Calculated properties

compound & symmetry & functional & remark & formation energy [eV per atom] \\
\hline
Cr3Fe3Ir2 & P-6m2, #187 & DFT-LDA & - & -0.14 \\
ordered NiGe0.5Si0.5 & Pmc21, #26 & PET-OMat-S (machine-learned potential) & - & -0.36 \\
Rb2Sn2O5 & P4/mmm, #123 & GGA-PBEsol & - & -1.55 \\
CuIn3 & C2/m, #12 & r²SCAN & doubtful: it includes the strain energy of another functional's geometry & 0.08 \\
Co3Ta2Si4 & P-3m1 & MACE-MPA-0 (machine-learned potential) & - & -0.29 \\
NaLaZr2O6 & Fm-3m, #225 & r²SCAN & doubtful: it includes the strain energy of another functional's geometry & -3.39 \\
Pt4AuCuSn2 & Amm2, #38 & PET-OMat-S (machine-learned potential) & - & -0.25 \\
LiMgPdHg & F-43m, #216 & GGA-PBEsol & - & -0.47 \\